With r2SCAN, we obtain for the (100) surface of Sc2Ni2Si (Immm) (5.8 Å film) a specific surface energy of 1.9 J/m².

Calculations on the (100) face of MgZrRh (P4/nmm) (16.2 Å thick film) with PBEsol yield a specific surface energy of 2.0 J/m².